Ta4N5 (I4/m), dissolved Ga, rich limits set by the pure elements or spontaneous vacancies, ignoring other compounds by optB86b-vdW on r²SCAN geometries (remark: not checked against measurements; this route is in doubt) => equilibrium interstitial diffusion activation energy Q in the Ta-rich limit, measured from its lowest-energy site 4.43 eV, equilibrium interstitial diffusion activation energy Q in the N-rich limit, measured from its lowest-energy site 6.22 eV